DFT results

Calculations on tetragonal GeS$_{2}$ (I$\bar{4}$2d, no. 122) with the Bethe-Salpeter equation (on r2SCAN's bands) yield a BSE binding energy of the lowest singlet exciton of 0.506 eV, an energy of the first bright exciton relative to the lowest singlet exciton of 0.000 meV, an E(first non-dark singlet) − E(S$_{1}$) of 0.000 meV, a total oscillator strength of the first bright excitonic transition of 0.31 per nm³, an oscillator strength of the first bright exciton along its strongest polarization direction of 0.5 per nm³ and an energy of the lowest singlet exciton relative to the lowest triplet of 238.2 meV.
Calculations on (HF)3(NF3) (P1) with the Bethe-Salpeter equation (on r2SCAN's bands) yield a BSE binding energy of the lowest singlet exciton of 5.335 eV, an energy of the first bright exciton relative to the lowest singlet exciton of 0.000 meV, a total oscillator strength of the first bright excitonic transition of 0.34 per nm³, an oscillator strength of the first bright exciton along its strongest polarization direction of 1.0 per nm³ and an energy of the lowest singlet exciton relative to the lowest triplet of 1869.4 meV.